PBEsol predicts that W2Nb4C5Si (P3m1) has a bulk modulus of 287 GPa. r2SCAN predicts that TiNbSiC (P63mc) has a ρab (phonon-limited, 300 K) of 16.06 uOhm cm, a phonon-limited resistivity along the c axis at room temperature of 30.99 uOhm cm, a λep of 0.405 and an electronic mean free path at room temperature of 7.410 nm. PET-OMat-S (machine-learned potential) predicts that tetragonal ZrSc₄Mg₃ (P4/mmm, #123) has a lowest optical phonon frequency at Γ (imaginary shown as negative) of 65.57 cm^-1. RPA@r2SCAN predicts that trigonal Sc₂O (P3̄m1, #164) has a formation energy per atom of -2.05 eV atom⁻¹. r2SCAN gives monoclinic Ag₂ScYSr₂Se₆ (Cm, #8) a hole conductivity effective mass (directional harmonic mean) of 0.410 m_0. r2SCAN predicts that TaInS2 (P-6m2) (+2.4% uniaxial strain along [0001]) has a ρ0λ within the basal plane of 17.05 10⁻¹⁶ Ω m², a ρ0 × λ (∥ c) of 34.06 10⁻¹⁶ Ω m² and a uniaxial normal stress (compression negative) of 2.665 GPa. PET-OMat-S+D3(BJ) (machine-learned potential) predicts that rhombohedral Zn₃Cd₄S₅Te₂ (R3m, #160) (+1% biaxial strain in (0001), no Poisson relaxation) has a lowest optical phonon frequency at Γ (imaginary shown as negative) of 16.97 cm^-1. PBEsol predicts that hexagonal GaCuSr (P6₃/mmc, #194) (remark: without LO-TO splitting) has a highest phonon wavenumber at q = 0 (without LO–TO splitting) of 182 cm^-1.